{"formula": "melt-quenched amorphous InGaZnO4 (quench rate 3 K/ps)", "case": "O atom (bonded to 1 In, 1 Ga and 2 Zn at 1.83 to 2.17 Å), defect-free quenched configuration #2", "xc": "r2SCAN with semicore states", "remark": "such values missed their lab check; a learned potential made the glass", "quadrupole coupling C_Q of ¹⁷O [MHz]": 3.28}